Ag2AsSe3(010) [#44] (6.0 Å thin film) was studied in BLYP (remark: doubtful), where its electron work function equals 4.89 eV. Within WC, the (001) surface of FeB [Pnma] (7.9 Å film) is found to have an electron work function of 4.83 eV. Measurements on FeB (Pnma) find a work function of 3.6 eV. The (110) surface of Fe5Pt3Pd2 [P4/mmm] (7.6 Å film) was studied in DFT-PBEsol, where its electron work function equals 4.93 eV. Within DFT-HSE06, V8Ir(110) [#139] (12.6 Å thin film) is found to have an electron work function of 4.96 eV. In3Se(10-10) [#166] (3.4 Å thin film) was studied in r²SCAN+D3(BJ) (remark: doubtful), where its electron work function equals 4.35 eV. Within r²SCAN+D3(BJ), a two-dimensional crystal of NbPdTe2 [#14] (1 layer thick) is found to have an electron work function of 4.61 eV. Within HISS, ScHfRhCo(110) [#216] (6.7 Å thin film) (remark: doubtful) is found to have an electron work function of 4.09 eV. Within DFT-r2SCAN, the (001) surface of YbPtGe [Pnma] (11.2 Å film) is found to have an electron work function of 2.92 eV. Within DFT-PBEsol, the (10-10) surface of Sr2Ni4GeSi [P-3m1] (3.5 Å film) is found to have an electron work function of 3.73 eV. Sc2IrPt(110) [#123] (9.1 Å thin film) was studied in N12, where its electron work function equals 3.63 eV. Within DFT-PBEsol, the (100) face of tristrontium diarsenide (Sr3As2) [#71] (13.7 Å thin film) is found to have an electron work function of 3.01 eV. The (11-20) surface of Sc2Zr3Zn2 [R3m] (7.2 Å film) was studied in DFT-r2SCAN, where its electron work function equals 3.85 eV.